Simulation summary

Tl2TiF6 (P-3m1); PBE; stiffness matrix element C44: 4.45 GPa; νH: 0.380; longitudinal wave speed cL in a polycrystal: 2.318 km s⁻¹; transverse elastic wave velocity in the polycrystal: 1.020 km s⁻¹; Debye temperature ΘD from the average sound velocity: 132.4 K
KFe2As2 (I4/mmm), Pt substituting for Fe, 1 in 10; PBEsol; near-Fermi-level density of states (DOS, window half-width ≈ 0.4 eV): 0.718 states/eV per atom; spin polarisation of the electronic states near the Fermi level: -18.79 %; largest single-site spin moment (m_max): 1.656 μB
GaAl₃, (100) film, ~13 Å thick ({211} of the parent cubic lattice), outermost Ga replaced by Si; PBEsol (remark: doubtful: the k-mesh, or the interpolation on it, may be too coarse); near-Fermi-level density of states (DOS, window half-width ≈ 0.2 eV): 0.381 states/eV per atom
HfZr₂TiN₄ (P2/m), N-site Cl (next to 2 Hf, 1 Ti and 3 Zr), sublattice concentration 1/16; TPSS; near-Fermi-level density of states (DOS, window half-width ≈ 0.4 eV): 0.357 states/eV per atom
Sn₂GeSi₉ (P31m), neutral Ge self-interstitial, 36-atom cell, chemical potentials of the pure elements; r2SCAN+rVV10 (remark: doubtful); formation energy E_f: 3.04 eV
Zn₆P₃IBr₂ (P31m); r²SCAN; volume per atom: 24.8 A^3/atom
Ga₇As₃Sb₄ (P1), neutral antisite As on the Ga sublattice (site 1 of 7), 28-atom cell, chemical potentials of the pure elements; PBEsol; formation energy E_f: 1.48 eV
(100)-oriented HgGeSe₂ surface (Pmn2₁), film 9.8 angstroms in thickness; PBEsol (remark: doubtful); calculated E_gap: 0.26 eV
TaWS₄ (Pmma), sheet, layer count 1; WC+SOC; E_vac − EF: 5.87 eV
BaSr₂MgGe₂O₈ (P3̄m1), O-site P (2-fold site), sublattice concentration 1/16; PBE; total spin magnetic moment of the cell: 1 μB; largest single-site spin moment (m_max): 0.298 μB
In₃GaP₄ (P4̄3m); r²SCAN; a: 5.790 angstrom
CsRbSnBr₄Cl₂ (I4̄m2); PBE; average electron effective mass: 0.48 mₑ
VRuO₄ (Cmmm); PBE; near-Fermi-level density of states (DOS, window half-width ≈ 0.2 eV): 0.626 states/eV per atom
NiCu (P6̄m2); PBEsol; formation energy per atom: 0.02 eV per atom
rock-salt YSb (Fm-3m), neutral Sb vacancy, 32-atom cell; vdW-DF2; near-Fermi-level density of states (DOS, window half-width ≈ 0.4 eV): 0.250 states/eV per atom
HfNb₂CN₂ (P3̄m1), Nb-site Zr, 25% Zr doping; PBE; near-Fermi-level density of states (DOS, window half-width ≈ 0.4 eV): 0.336 states/eV per atom
Bi₂Sb₂Se₃Te₃ (Cm); PBE+D3(BJ); volume per atom: 29.8 A^3/atom
MgCdZnS₃ (C222₁); PBEsol; longitudinal wave speed cL in a polycrystal: 5.013 km s⁻¹; transverse elastic wave velocity in the polycrystal: 2.397 km s⁻¹; Debye temperature ΘD from the average sound velocity: 286.1 K
(112̄0)-oriented BAlAsSb surface (R3m), film 5.8 angstroms in thickness; PBE+rVV10L; calculated E_gap: 0.00 eV
(001)-oriented TaSi₂ surface (Fddd), film 10.8 angstroms in thickness; PET-OMAD-S (machine-learned potential); γ_surf: 2.21 J/m²
In₂AlPAs₂ (Cm); HSEsol; calculated largest Eg near the Fermi energy: 1.421 eV; calculated highest occupied to lowest unoccupied eigenvalue gap: 1.421 eV
Ni₂GaBi (Pmc2₁); RPBE (remark: doubtful: it includes the strain energy of another functional's geometry); formation energy per atom: 0.07 eV per atom
WMo₃S₆Te₂ (Pm); optB88-vdW; volume per atom: 20.7 A^3/atom
(001)-oriented scheelite-type CaSeO₄ surface, film 8.7 angstroms in thickness; PBEsol; electron affinity: 4.05 eV